Calculated properties

| Formula | Space group | Theory | Result |
|---|---|---|---|
| LiTa6O15 | Pmc2_1, #26 | r2SCAN | mean atomic volume 13 Å³/atom |
| MgV6O15 | Cm, #8 | r2SCAN+U | elastic modulus c46 -4.9 GPa |